Calculated properties

Formula	Space group	Method	Result
Co4CuS8	F-43m	r²SCAN	ε2 at 0.5 eV excluding the intraband (Drude) term 65; ε2 at 0.75 eV excluding the intraband (Drude) term 23; ε2 at 1 eV excluding the intraband (Drude) term 7.8; ε2 at 1.25 eV excluding the intraband (Drude) term 9.5; ε2 at 1.5 eV excluding the intraband (Drude) term 9.3; ε2 at 2 eV excluding the intraband (Drude) term 10
Ba2F11Mn2Rb	I4/mmm	r²SCAN+U	average volume of rubidium atoms by Bader partitioning 29.0 Å^3; average volume of barium atoms by Bader partitioning 22.4 Å^3; average volume of manganese atoms by Bader partitioning 7.4 Å^3; average volume of fluorine atoms by Bader partitioning 15.1 Å^3
Cu2Hf2Zn	P4/mbm	r²SCAN	theoretical band gap with SOC 0.00 eV
Ca2NPdSr	P4/mmm	r²SCAN	number of 4d electrons per palladium atom in filled states 9.8; occupied Pd 4d band centre relative to EF -2.39 eV; number of 2p electrons per nitrogen atom in filled states 4.9; occupied N 2p band centre relative to EF -1.99 eV